{"formula": "Mg-Hf-Bi compound MgHfBi", "sg": "P4/nmm", "case": "(100) facet, 4.3-Å-thick slab", "xc": "DFT-LDA", "work function [eV]": 4.08}
{"formula": "HfCu2", "sg": "P6/mmm", "case": "(11-20) surface, 10.6 Å film", "xc": "optB88-vdW", "work function [eV]": 4.59}
{"formula": "Cu2CdGeTe4", "sg": "I-42m", "xc": "hybrid DFT (HSE06)", "computed gap between filled and empty levels [eV]": 0.678}
{"formula": "Ba-Cu-Sn compound BaCuSn", "sg": "C2/m", "case": "(010) facet, 4.4-Å-thick slab", "xc": "r2SCAN+SOC", "work function [eV]": 2.39}
{"formula": "PtPd8Sn2", "case": "(001) film, about 12 Å thick (on the ordered crystal's own axes), with Ni for the outermost Pd", "xc": "DFT (r2SCAN)", "magnetic moment [μB per atom]": 0.19}
{"formula": "lanthanum gold gallium silicide La2Au4Ga3Si", "sg": "C222", "xc": "DFT (r2SCAN)", "density of states within about 0.4 eV of the Fermi level [states/eV per atom]": 0.467}
{"formula": "scandium hafnium phosphide ScHfP2", "sg": "I4_1/amd", "case": "point defect Mo_{Hf}, substitution level 1/8", "xc": "PET-OMat-S (machine-learned potential)", "substitution energy [eV]": 2.71}
{"formula": "WGeAs", "sg": "C2/m", "case": "point defect V_{Ge}^{0}, 36-atom supercell", "xc": "r2SCAN+D3(BJ)", "remark": "doubtful: the moment doesn't fit the electron count, so bands are partly filled on this k-mesh", "net spin moment of the cell [μB]": 1.184, "largest spin moment on one atom [μB]": 0.432}
{"formula": "Cu-Zn compound Cu6Zn", "sg": "R-3", "case": "(10-11) facet, 4.2-Å-thick slab", "xc": "hybrid DFT (HSE06)", "remark": "doubtful: it includes the strain energy of another functional's geometry", "surface energy [J/m²]": 1.57}
{"formula": "yttrium gallium oxide Y4Ga2O", "sg": "I4/mmm", "case": "point defect Y_{Ga}^{0}, 35-atom supercell", "xc": "hybrid DFT (HSE06)", "density of states within about 0.4 eV of the Fermi level [states/eV per atom]": 0.454}
{"formula": "SrTe", "sg": "P63/mmc", "measured": "SrTe (rock-salt, Fm-3m): density 4.83 g/cm³", "xc": "hybrid DFT (HSE06)", "lattice constant a [Å]": 4.655, "lattice constant c [Å]": 8.099, "density [g/cm³]": 4.703, "mean distance to the nearest neighbour [Å]": 3.365, "shortest distance between two atoms [Å]": 3.365}
{"formula": "Au-Cu-Sn compound AuCu5Sn6", "sg": "P-31m", "case": "(11-20) facet, 7.2-Å-thick slab", "xc": "hybrid DFT (HSE06)", "remark": "doubtful: it includes the strain energy of another functional's geometry", "surface energy [J/m²]": 0.83}
{"formula": "W2Mo2Co", "sg": "Cm", "case": "(010) surface, 6.3 Å film", "xc": "hybrid DFT (HSE06)", "remark": "doubtful: it includes the strain energy of another functional's geometry", "surface energy [J/m²]": 3.34}
{"formula": "Hf3Rh2CuGaAl2", "sg": "Amm2", "xc": "DFT (r2SCAN)", "formation energy [eV per atom]": -0.76}
{"formula": "AlBa2SbO6", "sg": "Fm-3m", "case": "point defect Cd_{Al}, substitution level 1/4", "xc": "PET-MAD-S 1.6 (machine-learned potential)", "substitution energy [eV]": 6.01}
{"formula": "calcium nickel silicide CaNiSi2", "sg": "Cmcm", "xc": "SevenNet-l3i5 (machine-learned potential)", "volume [Å³ per atom]": 17.0}
{"formula": "NbW8", "sg": "I4/mmm", "xc": "TPSS", "density of states within about 0.4 eV of the Fermi level [states/eV per atom]": 0.421}
{"formula": "CoPt3", "sg": "Pm-3m", "case": "Ti substituting for Pt, 1 in 24", "xc": "AM05", "density of states within about 0.4 eV of the Fermi level [states/eV per atom]": 1.317, "spin polarisation near the Fermi level [%]": -49.14, "largest spin moment on one atom [μB]": 1.886}
{"formula": "Co-Ni-Ag-Al compound Co2NiAgAl4", "sg": "C2/m", "case": "point defect Fe_{Co}, substitution level 1/8", "xc": "DFT (PBEsol)", "density of states within about 0.4 eV of the Fermi level [states/eV per atom]": 0.478, "spin polarisation near the Fermi level [%]": 0.18, "net spin moment of the cell [μB]": 0.852, "largest spin moment on one atom [μB]": 0.245}
{"formula": "magnesium metasilicate post-perovskite", "sg": "Cmcm", "case": "point defect Be_{Mg}, substitution level 1/6", "xc": "hybrid DFT (HSE06)", "remark": "doubtful: it includes the strain energy of another functional's geometry", "substitution energy [eV]": 0.91}
{"formula": "monoclinic zinc tungstate", "case": "point defect Co_{Zn}, substitution level 1/8", "xc": "DFT (PBEsol)", "net spin moment of the cell [μB]": 3, "largest spin moment on one atom [μB]": 2.475}
{"formula": "barium iridium platinum germanide Ba2IrPt3Ge4", "sg": "P-4m2", "xc": "r2SCAN+SOC", "density of states within about 0.4 eV of the Fermi level [states/eV per atom]": 0.534}
{"formula": "Hf-In compound Hf5In3", "sg": "P6_3/mcm", "case": "point defect Zr_{Hf} (8-fold site), substitution level 1/20", "xc": "BLYP", "remark": "doubtful: it includes the strain energy of another functional's geometry", "substitution energy [eV]": -0.22}
{"formula": "PbCs2Cl2IBr", "sg": "Fmm2", "xc": "DFT (r2SCAN)", "computed band gap [eV]": 2.91}
{"formula": "Mg3Cd4Se2Te5", "sg": "P1", "case": "Ga substituting for Cd (site 1 of 4), 1 in 8", "xc": "hybrid DFT (HSE06)", "computed widest gap near the Fermi level [eV]": 1.572, "computed gap between filled and empty levels [eV]": 0.000}
{"formula": "lanthanum niobium oxide La2NbO5", "sg": "I4/m", "case": "point defect F_{i}^{0}, 32-atom cell, chemical potentials of the pure elements", "xc": "N12", "remark": "doubtful: it includes the strain energy of another functional's geometry", "formation energy [eV]": -1.69}
{"formula": "Zr3GeO8", "sg": "I-42m", "case": "point defect Fe_{Ge}, substitution level 1/4", "xc": "DFT (PBEsol)", "net spin moment of the cell [μB]": 4, "largest spin moment on one atom [μB]": 2.945}
{"formula": "hafnium tin selenide Hf2Sn3Se10", "sg": "C2/m", "xc": "r2SCAN+D3(BJ)", "bulk modulus [GPa]": 31}
{"formula": "cesium rubidium magnesium bromide CsRb2MgBr5", "sg": "Immm", "xc": "DD-PBE0", "computed widest gap near the Fermi level [eV]": 6.708, "computed gap between filled and empty levels [eV]": 6.708}
{"formula": "Ni-Cu-Al compound Ni2Cu3Al3", "sg": "P-62m", "case": "(10-10) facet, 11.2-Å-thick slab", "xc": "DFT (PBEsol)", "density of states within about 0.2 eV of the Fermi level [states/eV per atom]": 0.482}
{"formula": "In5As3S3", "sg": "Pm", "xc": "TPSSh", "computed widest gap near the Fermi level [eV]": 0.934, "computed gap between filled and empty levels [eV]": 0.934}
{"formula": "Sc2TeSeCl2", "sg": "C2/c", "xc": "r2SCAN+D3(BJ)", "volume [Å³ per atom]": 26.6}